Calculated properties

crystal  space group  system  functional  ΔEf [eV per atom]
orthorhombic CsNb2O4  Pmm2  -  r2SCAN meta-GGA  -2.57
monoclinic Ni2GaGe  P2_1  -  r2SCAN meta-GGA  -0.27
trigonal CsHf6Zr3N12  P31m  -  GGA-PBEsol  -1.61
monoclinic Ba8Hf6O19(O2)  C2  -  r2SCAN meta-GGA  -3.44
hexagonal NaAl26B54  P6/mmm  -  r2SCAN meta-GGA  -0.05
trigonal CsHfReN4  P-3  -  r2SCAN+rVV10  -0.81
hexagonal Au7Hg  P-6m2  -  r2SCAN meta-GGA  0.02
tetragonal CsLi2Au4  P4/mmm  -  r2SCAN meta-GGA  -0.39
orthorhombic YZr4N6  Cmcm  -  r2SCAN meta-GGA  -1.92
orthorhombic Be3GePN5  Pna2_1  -  r2SCAN meta-GGA  -1.00
tetragonal CsAg7Bi8F32  P4/mmm  no spin  r2SCAN0  -2.21
Ba3CrN3  P63/m  -  r2SCAN meta-GGA  -0.94
trigonal Ac2O2S  P-3m1  -  r2SCAN+rVV10  -3.45
hexagonal ZrNi6In2Ga4  P6/mmm  -  r2SCAN+rVV10  -0.38
orthorhombic Rb5Gd2Sc3O10  Cmcm  -  r2SCAN+rVV10  -2.96
hexagonal Hf5Ge3Si  P6_3/mcm  -  r2SCAN meta-GGA  -0.75